Formula	Symmetry	System	Method	Remark	Result
monoclinic CuAl2	P2/m	(0 0 1)-oriented surface, slab thickness = 6.6 Å	GGA-PBEsol	-	DOS within ~0.2 eV of EF 0.503 states/eV per atom
monoclinic GaAl2Li3O6	C2/m	neutral V_O (site 2 of 2), 48-atom supercell, elemental reference states	optB86b-vdW	doubtful: it includes the strain energy of another functional's geometry	defect formation enthalpy ΔHf 6.25 eV
YSc2InN4	I4/mmm	-	GGA-PBEsol	-	computed minimum direct band gap 0.601 eV
hexagonal Cr4NbTa	P63mc	-	MACE-MPA-0 (machine-learned potential)	-	cell volume per atom 14.0 A^3/atom
Fe2PtNi	Cmmm	neutral Fe vacancy, 32-atom cell, from the pure elements	GGA-PBEsol	-	defect formation enthalpy ΔHf 1.84 eV
orthorhombic Si2GeO6	C222	-	GGA-PBEsol	-	computed band gap 4.45 eV
HfTiSi2	Pmc21	(010) surface, 10.2 Å film	LDA	doubtful: it includes the strain energy of another functional's geometry	surface formation energy 2.75 J m-2
delta′-Ti2N	-	(0 0 1)-oriented surface, slab thickness = 11.0 Å	r²SCAN	-	E_vac − EF 3.58 eV
fcc Ru	-	(0 0 1)-oriented surface, slab thickness = 5.6 Å	GGA-PBEsol	-	DOS within ~0.2 eV of EF 1.681 states/eV per atom
trigonal Ge2SiC	P3m1	Sb_Ge (3-fold site), 1 in every 18 substituted	GGA-PBEsol	-	DOS within ~0.4 eV of EF 0.186 states/eV per atom
trigonal Ga3AsSb2	P3m1	neutral Ga_Sb (site 1 of 2), simulation box of 24 atoms	GGA-PBE	-	average outward breathing displacement of the defect's nearest neighbours -0.141 angstrom; largest displacement of a host atom 0.145 angstrom
tetragonal Pb2CO3Br2	P4/mbm	Cl_Br (13-fold site), 1 in every 8 substituted	HSE06@PBE	-	computed largest eigenvalue gap in the neighborhood of the Fermi level 3.867 eV; computed E_gap (HOMO-LUMO) 3.867 eV